* Mg2RuCu (space group P4/mmm), +2% biaxial strain in the (110) plane: DFT-r2SCAN strain normal to the (110) plane -1.537 %
* AlGaN2 (space group P3m1), ε_[0001] = -2.4%, uniaxial: DFT-PBEsol energy relative to the unstrained cell 6.749 meV/atom, uniaxial stress, positive in tension -8.004 GPa, hole mass (harmonic mean over directions) 0.769 m_e